{"compound": "Si(111) with one chemisorbed hydrogen atom on every atop site", "system": "recoil ejection of SiH from the surface, kick 25° from the outward normal at a random open azimuth to the group SiH as a whole, which has 3 Si-Si bonds to the surface and whose Si lies 1.50 Å below the highest atom, 1.15 nm² cell at 0 K, one trajectory after a recoil of 10.03 eV", "method": "r²SCAN molecular dynamics", "kinetic energy of the SiH along the normal (at 93.36 fs) [eV]": 0.68, "kinetic energy of the SiH along the normal (at 119.26 fs) [eV]": 0.45, "kinetic energy of the SiH along the normal (at 149.94 fs) [eV]": 0.31}